First-principles data

We ran transition-state theory on PBE0-D3(BJ) on the gas-phase reaction BH2(OEt) → BH2(OH) + C2H4 (remark: not checked against measurements) and found that its log10 of the high-pressure rate constant in s⁻¹ (200 °C) is -15.2, its log10 of the high-pressure rate constant in s⁻¹ (300 °C) is -10.1 and its log10 of the high-pressure rate constant in s⁻¹ (400 °C) is -6.5.

When the gas-phase reaction AlH2(nPr) → AlH + C3H8 is calculated with transition-state theory on ωB97M-V//PBE0-D3(BJ) (remark: not checked against measurements), the log10 of the high-pressure rate constant in s⁻¹ (200 °C) is -15.8, the log10 of the high-pressure rate constant in s⁻¹ (300 °C) is -10.9 and the log10 of the high-pressure rate constant in s⁻¹ (400 °C) is -7.4.

We ran transition-state theory on ωB97M-V//PBE0-D3(BJ) on the gas-phase reaction Si(vinyl)(OMe)3 → SiH(OMe)3 + C2H2 (remark: not checked against measurements) and found that its log10 of the high-pressure rate constant in s⁻¹ (200 °C) is -28.9, its log10 of the high-pressure rate constant in s⁻¹ (300 °C) is -21.5 and its log10 of the high-pressure rate constant in s⁻¹ (400 °C) is -16.3.

We ran transition-state theory on ωB97M(2)//PBE0-D3(BJ) on the gas-phase reaction GaCl2(OtBu) → GaCl2(OH) + Me2C=CH2 (remark: not checked against measurements) and found that its log10 of the high-pressure rate constant in s⁻¹ (200 °C) is -11.0, its log10 of the high-pressure rate constant in s⁻¹ (300 °C) is -6.5 and its log10 of the high-pressure rate constant in s⁻¹ (400 °C) is -3.4.

We ran transition-state theory on ωB97M-V//PBE0-D3(BJ) on the gas-phase reaction InMe2(NHEt) → InHMe2 + HN=CHMe (remark: not checked against measurements) and found that its log10 of the high-pressure rate constant in s⁻¹ (200 °C) is -1.9, its log10 of the high-pressure rate constant in s⁻¹ (300 °C) is 0.7 and its log10 of the high-pressure rate constant in s⁻¹ (400 °C) is 2.5.

When the gas-phase reaction InH2(NHtBu) → InH2(NH2) + Me2C=CH2 is calculated with transition-state theory on ωB97M(2)//PBE0-D3(BJ) (remark: not checked against measurements), the log10 of the high-pressure rate constant in s⁻¹ (200 °C) is -18.5, the log10 of the high-pressure rate constant in s⁻¹ (300 °C) is -12.9 and the log10 of the high-pressure rate constant in s⁻¹ (400 °C) is -8.9.

When the gas-phase reaction SeH(NH2) → Se + NH3 is calculated with transition-state theory on PBE0-D3(BJ) (remark: not checked against measurements; the products need a change of spin), the log10 of the high-pressure rate constant in s⁻¹ (200 °C) is -3.7, the log10 of the high-pressure rate constant in s⁻¹ (300 °C) is -0.8 and the log10 of the high-pressure rate constant in s⁻¹ (400 °C) is 1.3.

When the gas-phase reaction AsH2(NMe2) → AsH + HNMe2 is calculated with transition-state theory on ωB97M-V//PBE0-D3(BJ) (remark: not checked against measurements; the products need a change of spin), the log10 of the high-pressure rate constant in s⁻¹ (200 °C) is -6.7, the log10 of the high-pressure rate constant in s⁻¹ (300 °C) is -3.2 and the log10 of the high-pressure rate constant in s⁻¹ (400 °C) is -0.7.